Calculated properties

Sc₂Co₂Zn₁₅ (R-3m, No. 166) by DFT (r2SCAN) → volume per atom 14.5 Å³ per atom
La₄Au₅Ge₂ (P2/m, No. 10) by DFT (r2SCAN) → NN Ge–Ge separation 2.45 angstrom, shortest Au–Ge distance 2.65 angstrom, NN Au–Au separation 2.79 angstrom, shortest La–Au distance 3.11 angstrom, shortest La–Ge distance 3.18 angstrom
CrOF3 (P41) by r²SCAN+U shifted to the HSE06 gap → index of refraction at 589 nm for light polarized perpendicular to the c-axis 1.88, refractive index nc at 589 nm 1.86
C26H18I2N2Pd (P-1) by r²SCAN+rVV10 shifted to the HSE06 gap → index of refraction at 29° to the b-axis for a wavelength of 589 nm 2.00, principal index of refraction at λ = 589 nm with vibration direction 41° from c 2.21, refractive index n at 40° from [100] (λ = 589 nm) 2.48
SrCa2Ge6 (P6/mmm) by DFT (r2SCAN) → enthalpy of formation -0.42 eV/atom
Sr2Rh3Ge (R-3m) by DFT (r2SCAN) → Rh 4d orbital occupancy per atom 8.6, normalized first moment of the occupied Rh 4d projected density of states about EF -1.96 eV, Ge 4s orbital occupancy per atom 1.5, normalized first moment of the occupied Ge 4s projected density of states about EF -9.11 eV, Ge 4p orbital occupancy per atom 3.1, normalized first moment of the occupied Ge 4p projected density of states about EF -3.18 eV
TaMo₃Ga₂C₂ (P3m1, No. 156) by DFT (r2SCAN) → avg. Bader vol. (Ta) 13.6 Å³, avg. Bader vol. (Mo) 13.8 Å³, avg. Bader vol. (Ga) 16.9 Å³, avg. Bader vol. (C) 9.6 Å³
double perovskite Sr₂MgReO₆ by DFT (r2SCAN) → PDOS(EF) of strontium 4d orbitals per eV per atom of Sr 0.080, PDOS(EF) of rhenium 5d orbitals per eV per atom of Re 2.01, PDOS(EF) of oxygen 2p orbitals per eV per atom of O 0.21
Mo₃Mn₃Si₂ (R32, No. 155) by DFT (r2SCAN) → (ρλ)_max (worst transport axis) 19.6 ×10⁻¹⁶ Ω m²
K₂ZnSbH (P2₁/m, No. 11) by r²SCAN + SOC → SOC-induced valence-band spin splitting 0.00 meV, coefficient α of the SOC-induced valence-band spin splitting 0.00 eV Å, CB spin splitting 0.00 meV, conduction-band spin-splitting coefficient α 0.00 eV Å
LuZn₃N₃ (P6₃/mmc, No. 194) by DFT (r2SCAN) → volume per atom 12.0 Å³ per atom
In₄Ga₄Sn (I4/mmm, No. 139) by DFT (r2SCAN) → density of states at the Fermi level 0.36 per eV per atom